At the r²SCAN level, the tetragonal TiTaO4 (100) surface (space group No. 109) shows an adsorption energy of whole CH4 in r2SCAN of -0.24 eV.
According to r²SCAN, the tetragonal ThAl4C4 (130) surface (space group No. 87) has an adsorption energy of whole CH4 in r2SCAN of -0.16 eV.
According to r²SCAN, the NaScSi2O6 pyroxene (110) surface has an adsorption energy of whole CH4 in r2SCAN of -0.18 eV.
At the r²SCAN level, the (010) surface of Zn6GaHfTiO4N5 (space group Cc) shows an adsorption energy of whole CH4 in r2SCAN of -0.54 eV.
At the r²SCAN level, the cubic DyMgCu4 (311) surface (space group No. 216) shows an adsorption energy of whole CH4 in r2SCAN of -0.20 eV.
According to r²SCAN, the orthorhombic MgB2C2 (001) surface (space group No. 17) has an adsorption energy of whole CH4 in r2SCAN of -0.32 eV.
At the r²SCAN level, the orthorhombic Sr2Ge (001) surface (space group No. 62) shows an adsorption energy of whole CH4 in r2SCAN of -0.13 eV.
At the r²SCAN level, the orthorhombic Y2Ru2Sn (001) surface (space group No. 71) shows an adsorption energy of whole CH4 in r2SCAN of -0.15 eV.
At the r²SCAN level, the cubic CeCu4Ag (111) surface (space group No. 216) shows an adsorption energy of whole CH4 in r2SCAN of -0.23 eV.
According to r²SCAN, the (110) surface of Pd13Te3 (space group Fd-3m) has an adsorption energy of whole CH4 in r2SCAN of -0.20 eV.
At the r²SCAN level, the monoclinic Na26Li2Mg24RhBi25 (010) surface (space group No. 3) shows an adsorption energy of whole CH4 in r2SCAN of -0.10 eV.
At the r²SCAN level, the trigonal Zr2(CN2)N2 (10-11) surface (space group No. 164) shows an adsorption energy of whole CH4 in r2SCAN of -0.14 eV.
According to r²SCAN, the tetragonal LaIr2Ga2 (112) surface (space group No. 129) has an adsorption energy of whole CH4 in r2SCAN of -0.24 eV.
According to r²SCAN, the trigonal BaZnO2 (01-12) surface (space group No. 152) has an adsorption energy of whole CH4 in r2SCAN of -0.17 eV.
According to r²SCAN, the orthorhombic Rh5Ge3 (100) surface (space group No. 55) has an adsorption energy of whole CH4 in r2SCAN of -0.34 eV.
At the r²SCAN level, the rhombohedral Tm2Rh3Ge (01-12) surface (space group No. 166) shows an adsorption energy of whole CH4 in r2SCAN of -0.25 eV.
At the r²SCAN level, the orthorhombic TaNiB (111) surface (space group No. 63) shows an adsorption energy of whole CH4 in r2SCAN of -0.30 eV.
According to r²SCAN, the orthorhombic HoCoSn (101) surface (space group No. 62) has an adsorption energy of whole CH4 in r2SCAN of -0.25 eV.
According to r²SCAN, the rhombohedral InTa4Se8 (11-20) surface (space group No. 160) has an adsorption energy of whole CH4 in r2SCAN of -0.43 eV.
At the r²SCAN level, the cubic LaCoSi (110) surface (space group No. 198) shows an adsorption energy of whole CH4 in r2SCAN of -0.19 eV.
According to r²SCAN, the m-Ni4B3 (11-1) surface has an adsorption energy of whole CH4 in r2SCAN of -0.19 eV.
According to r²SCAN, the hexagonal La3RuIr2In3 (10-10) surface (space group No. 189) has an adsorption energy of whole CH4 in r2SCAN of -0.20 eV.
According to r²SCAN, the (110) surface of CrTaO4 (space group P-421m) has an adsorption energy of whole CH4 in r2SCAN of -0.37 eV.
According to r²SCAN, the orthorhombic Be18Zr19Te18 (001) surface (space group No. 25) has an adsorption energy of whole CH4 in r2SCAN of -0.26 eV.
At the r²SCAN level, the monoclinic MgBeSi2N4 (010) surface (space group No. 7) shows an adsorption energy of whole CH4 in r2SCAN of -0.24 eV.
At the r²SCAN level, the (010) surface of IrIn31Sb32 (space group Cm) shows an adsorption energy of whole CH4 in r2SCAN of -0.21 eV.
At the r²SCAN level, the orthorhombic Ca2NH (101) surface (space group No. 62) shows an adsorption energy of whole CH4 in r2SCAN of -0.16 eV.
At the r²SCAN level, the (21-2) surface of Ni2IrPt2Cu9Ga2 (space group P2/m) shows an adsorption energy of whole CH4 in r2SCAN of -0.07 eV.
According to r²SCAN, the rhombohedral CaHf31C16N16 (10-11) surface (space group No. 160) has an adsorption energy of whole CH4 in r2SCAN of -0.14 eV.
According to r²SCAN, the orthorhombic Hf2Nb3Si4 (101) surface (space group No. 62) has an adsorption energy of whole CH4 in r2SCAN of -0.29 eV.
According to r²SCAN, the monoclinic La8CoNi3 (010) surface (space group No. 6) has an adsorption energy of whole CH4 in r2SCAN of -0.14 eV.
At the r²SCAN level, the rhombohedral Mg8Rh3IrCu12 (02-21) surface (space group No. 166) shows an adsorption energy of whole CH4 in r2SCAN of -0.09 eV.